DFT results

compound & space group & system & theory & remark & result & experiment \\
\hline
BaHfN2 & P4/nmm & - & r²SCAN, averaged at 300 K, over all directions & - & ⟨mh*⟩ 0.84 m₀ & - \\
cobalt orthogermanate (Co₂GeO₄) & Fd-3m & (100) face & DFT (r2SCAN) & - & E_ads(H) from r2SCAN -0.61 eV & - \\
ε-Fe₅Al₈ & - & - & DFT (r2SCAN) & - & volumetric mass density 4.81 g/cc; ΔE vs. competing phases 44 meV/atom; cohesive energy per atom 4.21 eV/atom; electronic density of states at the Fermi level N(EF) 0.39 per eV per atom & - \\
chalcopyrite copper indium diselenide & - & - & DFT (r2SCAN) & - & volumetric mass density 5.68 g/cc; ΔE vs. competing phases -35 meV/atom; cohesive energy per atom 3.40 eV/atom & density = 5.77 g/cm³ (chalcopyrite), cohesive energy = 3.239 eV per atom (heat of atomization) \\
Ca2MgSi2O7 & P-421m & (001) surface & r²SCAN+rVV10 & - & electron affinity χ from a semilocal functional -1.05 eV; semilocal ionization energy 4.13 eV & - \\
TbBiCl₆ & Amm2 & - & r²SCAN+rVV10 & - & volume 24 A^3/atom & - \\
K₃W₂N₅ & I4₁ & (101) face & DFT (r2SCAN) & may be polar & surface energy γ 0.8 J/m2 & - \\
CuPt-ordered GaAlAs₂ & - & - & hybrid DFT (HSE06) & - & magnetic moment 0.0 μ_B/atom & - \\
Ni6CuAl & P4/mmm & (112) surface & RPBE & - & ΔE_ads of undissociated H₂ at the RPBE level -0.11 eV & - \\
Cr₄Sn₃Sb(PO₄)₈ & Cm & - & r²SCAN+U & the magnetic order is undecided & highest magnetic moment on any atom 3.04 Bohr magnetons; μ_0M_s 0.30 T; absolute value of the spin polarization at EF 100 %; E(lowest non-FM order) − E(FM) 0.0 meV per magnetic atom & - \\
brannerite-type cadmium metavanadate & C2/m & - & derived from HSE06, and from the study of self-trapping (r²SCAN+rVV10, with the carrier's self-interaction removed), with any spin-orbit correction & - & theoretical bandgap with any SOC correction, minus the depth of the hole polaron level 2.97 eV & - \\
TmPdGa₅ & P4/mmm & (112) face & RPBE & - & ΔE_H (RPBE) 0.11 eV & - \\
Mg₃In₂S₆ & C2 & - & DFT (r2SCAN) & - & heat of formation -1.2 eV/atom & - \\
Nd₄Zr₃TiO₁₄ & R-3m & - & hybrid DFT (HSE06) & 4f levels left out & theoretical minimum direct band gap 4.90 eV & - \\
ThCu₄Al₈ & I4/mmm & - & DFT (r2SCAN) & - & modulus of rigidity 61 GPa; Young's modulus E 156 GPa & - \\
CdIn₂GeN₄ & Pmn2₁ & - & hybrid DFT (HSE06) & - & theoretical electronic band gap 1.4 eV & - \\
HfReSi & P-62m & (0001) face & RPBE & - & CO adsorption energy (RPBE) -2.61 eV & - \\
austenite (iron) & - & (331) face & DFT (r2SCAN) & - & surface energy γ 2.4 J/m2 & Fe (γ, Fm-3m): mean surface energy = 2.1 J/m² (polycrystal) \\
Mg₁₆TiGe₇Si₈N₃₂ & Cm & - & r²SCANh & - & theoretical electronic band gap 4.0 eV & - \\
ilmenite-type zinc metatitanate & - & (0001) face & r²SCAN+U & - & E_vac − E_VBM 6.6 eV & - \\
La₄Ru & I4₁/amd & - & DFT (r2SCAN) & - & bulk modulus 31 GPa & - \\
Heusler Pd₂MnAl & - & neutral aluminum vacancy (VAl) & DFT (r2SCAN) & - & change in total supercell magnetisation on introducing a vacancy 0.58 Bohr magnetons & - \\
HfCd8Zn7Si16P32 & I-4 & - & DFT (r2SCAN) & - & heat of formation -0.3 eV/atom & - \\
GaSbO4 & Cmmm & - & derived from HSE06, and from the study of doping limits (r²SCAN, against HSE06's band edges) & - & energy difference between the n-type and p-type doping limits 1.92 eV & - \\
SrCaAl4O8 & Imm2 & - & DFT (r2SCAN) & - & volume 13 A^3/atom & - \\
Hf₂NbTe₂ & I4/mmm & - & r²SCAN+rVV10 & - & modulus of rigidity 38 GPa; Young's modulus E 95 GPa & - \\
K₃U₄O₁₂ & Im-3m & - & DFT (r2SCAN) & - & heat of formation -3.2 eV/atom & - \\
MnFeAl & P6₃/mmc & (10-12) face & DFT (r2SCAN) & - & surface energy γ 1.9 J/m2 & - \\
HfZnAl & Imma & - & DFT (r2SCAN) & - & average energy of a set of vacancies 2.07 eV & - \\
Pb₅Bi₂S₈ & Cmcm & - & DFT (r2SCAN) & - & heat of formation -0.6 eV/atom & - \\
Ba24W6TcSbO48 & Fm-3m & no spin & hybrid DFT (HSE06) & - & theoretical electronic band gap 2.8 eV & - \\
Ti₂NbSn & Cmcm & (130) face & DFT (r2SCAN) & - & E_vac − EF 4.0 eV & - \\